First-principles data

[AM05] Li2TaNbO6 (R3), W substituting for Nb, 1 in 4: theoretical maximum gap around the Fermi energy = 2.837 eV, theoretical E_LUMO − E_HOMO = 0.000 eV
[DFT-LDA] Hf3CN2 (Immm, No. 71), (001) facet, 19.3 Å thin film: average DOS within approximately ±0.2 eV of the Fermi level = 0.294 states/eV per atom
[r2SCAN meta-GGA] NiRu (R-3m, No. 166), neutral B_i center, supercell of 32 atoms: average DOS within approximately ±0.4 eV of the Fermi level = 1.246 states/eV per atom
[PBE+D3(BJ)] ZnCd2Cl6 (C2/m, No. 12), 2D form, 1-layer-thick film: E_vac − E_CBM = 3.86 eV
[rev-vdW-DF2] Ta5NbN6 (Pmm2): average DOS within approximately ±0.4 eV of the Fermi level = 0.075 states/eV per atom
[r2SCAN+D4] ZnMgO2 (P4/mmm, No. 123), (110) facet, 17.0 Å thin film: E_vac − E_CBM = 2.59 eV
[r2SCAN meta-GGA] Mo2W3 (C2/m, No. 12), (001) facet, 14.9 Å thin film: ⟨d_NN⟩ = 2.675 Å, slab thickness between the outermost nuclei = 13.64 Å, shortest nearest-neighbor distance = 2.586 Å
[SevenNet-0 (machine-learned potential)] Ti2ZrHfSe8 (Pmm2, No. 25), Al_Ti center (site 1 of 2), sublattice concentration 1/4 (remark: doubtful: it relaxed to a cell whose proportions differ from the given one's by over 8%): ΔE_sub = 1.25 eV
[DFT (PBEsol)] Al2Ga2InAs5 (I-4m2, No. 119), (100) facet, 8.1 Å thin film: E_vac − E_CBM = 4.15 eV
[r2SCAN meta-GGA] IrNiSi2 (Pmn2_1, No. 31), (100) facet, 5.2 Å thin film: average DOS within approximately ±0.2 eV of the Fermi level = 0.414 states/eV per atom
[PBE+D3(BJ)] In4Al3GaS3Se5 (Pm): hole eff. mass (directional harmonic avg.) = 0.313 mₑ, mixing energy relative to In4Ga4S3Se5 and In4Al4S3Se5 in the Pm structure = -12.97 meV/atom
[DFT (PBEsol)] YScSi2O7 (C2), neutral Li interstitial, 33-atom cell (remark: doubtful: the moment doesn't fit the electron count, so bands are partly filled on this k-mesh): theoretical maximum gap around the Fermi energy = 4.878 eV, theoretical E_LUMO − E_HOMO = 0.000 eV